{"formula": "NaCm(SO4)2", "sg": "#2", "xc": "r2SCAN", "net magnetic moment [μB per formula unit]": 0.00}
{"formula": "CmBN2", "sg": "R-3c", "xc": "r2SCAN", "net magnetic moment [μB per formula unit]": 0.00}
{"formula": "CmBr3·6H2O", "sg": "P2/c", "xc": "r2SCAN+rVV10", "net magnetic moment [μB per formula unit]": 7, "net magnetization [T]": 0.30}
{"formula": "SrCmN2", "sg": "#166", "xc": "r2SCAN", "net magnetic moment [μB per formula unit]": 6, "net magnetization [T]": 1.04, "spin polarization at the Fermi level [%]": 100}
{"formula": "CeCm4O10", "sg": "#139", "xc": "r2SCAN", "net magnetic moment [μB per formula unit]": 24, "net magnetization [T]": 1.40, "spin polarization at the Fermi level [%]": 100}
{"formula": "LuCmN2", "sg": "#166", "xc": "r2SCAN", "net magnetic moment [μB per formula unit]": 7, "net magnetization [T]": 1.40, "spin polarization at the Fermi level [%]": 72}
{"formula": "BaCuCmS3", "sg": "#63", "xc": "r2SCAN", "net magnetic moment [μB per formula unit]": 0.00}
{"formula": "NH4CmP4O12", "sg": "#15", "xc": "r2SCAN", "net magnetic moment [μB per formula unit]": 7, "net magnetization [T]": 0.33}
{"formula": "Cm2SeF4", "sg": "R-3m", "xc": "r2SCAN", "net magnetic moment [μB per formula unit]": 0.00}
{"formula": "Cm2SiI2", "sg": "#164", "xc": "r2SCAN+rVV10", "net magnetic moment [μB per formula unit]": 14, "net magnetization [T]": 0.97, "spin polarization at the Fermi level [%]": 100}
{"formula": "K3CmSi2O7", "sg": "#194", "xc": "r2SCAN", "net magnetic moment [μB per formula unit]": 7, "net magnetization [T]": 0.38}
{"formula": "CmHAt2", "sg": "#194", "xc": "r2SCAN+rVV10", "net magnetic moment [μB per formula unit]": 0.00}
{"formula": "Cu6MnCm4S10", "sg": "#2", "xc": "r2SCAN", "net magnetic moment [μB per formula unit]": 0.00}
{"formula": "EuAl3CmO7", "sg": "#35", "xc": "r2SCAN", "net magnetic moment [μB per formula unit]": 0.00, "spin polarization at the Fermi level [%]": 79}
{"formula": "CaFeCmHfO6", "sg": "#216", "xc": "r2SCAN+U", "net magnetic moment [μB per formula unit]": 0.00}
{"formula": "SrCmAtO6", "sg": "#163", "xc": "r2SCAN", "net magnetic moment [μB per formula unit]": 0.00}
{"formula": "Cs2NaCmCl6", "sg": "#225", "xc": "r2SCAN+rVV10", "net magnetic moment [μB per formula unit]": 7, "net magnetization [T]": 0.26}
{"formula": "Li3CmSe3", "sg": "#148", "xc": "r2SCAN", "net magnetic moment [μB per formula unit]": 0.00}
{"formula": "Ba2CmMoO6", "sg": "#2", "xc": "r2SCAN+U", "net magnetic moment [μB per formula unit]": 0.00}
{"formula": "Fr8CmO6", "sg": "#2", "xc": "r2SCAN+rVV10", "net magnetic moment [μB per formula unit]": 6, "net magnetization [T]": 0.16}
{"formula": "Cm2CCl2", "sg": "P-3m1", "xc": "r2SCAN+rVV10", "net magnetic moment [μB per formula unit]": 14, "net magnetization [T]": 1.42, "spin polarization at the Fermi level [%]": 100}
{"formula": "Fr2LiCmBr6", "sg": "#225", "xc": "r2SCAN+rVV10", "net magnetic moment [μB per formula unit]": 7, "net magnetization [T]": 0.24}
{"formula": "SrCm2F8", "sg": "#12", "xc": "r2SCAN", "net magnetic moment [μB per formula unit]": 0.00}
{"formula": "Cm2Br3", "sg": "#12", "xc": "r2SCAN+rVV10", "net magnetic moment [μB per formula unit]": 0.00}
{"formula": "GaCmTeO6", "sg": "#163", "xc": "r2SCAN", "net magnetic moment [μB per formula unit]": 0.00}
{"formula": "Ba2CmWO6", "sg": "#12", "xc": "r2SCAN+U", "net magnetic moment [μB per formula unit]": 0.00}
{"formula": "MgPtCm2O6", "sg": "#14", "xc": "r2SCAN", "net magnetic moment [μB per formula unit]": 0.00}
{"formula": "ScCmGe2O7", "sg": "C2", "xc": "r2SCAN", "net magnetic moment [μB per formula unit]": 7, "net magnetization [T]": 0.55}
{"formula": "KBeCmF6", "sg": "#11", "xc": "r2SCAN", "net magnetic moment [μB per formula unit]": 0.00}
{"formula": "Cm2Cu2I", "sg": "#187", "xc": "r2SCAN+rVV10", "net magnetic moment [μB per formula unit]": 0.00}
{"formula": "CmTe2", "sg": "#129", "xc": "r2SCAN+rVV10", "net magnetic moment [μB per formula unit]": 0.00}
{"formula": "CmPtAs", "sg": "#187", "xc": "r2SCAN", "net magnetic moment [μB per formula unit]": 7.13, "net magnetization [T]": 1.31, "spin polarization at the Fermi level [%]": 28}